First-principles data

With PET-OMat-S (machine-learned potential), we obtain for TiAgZnAl (space group Pmmm) an E$_{form}$ of -0.19 eV atom⁻¹.
Calculations on C2S (space group Pbam) with mBJ yield a calculated E$_{gap}$ of 5.54 eV.